CoPtNi2 (I4/mmm), (100) surface, 9.0 Å film
functional: PBEsol
vacuum work function: 5.1 eV

Ti2Ag (I4/mmm), (100) surface, 7.3 Å film
functional: r2SCAN
vacuum work function: 3.5 eV

Ta4Mo3 (C2/m), (100) surface, 10.1 Å film
functional: PBEsol
vacuum work function: 4.2 eV

RuRh3 (110) surface (P4/mmm, tetragonal), 3.8 Å thick film
functional: SCAN+rVV10
vacuum work function: 5.2 eV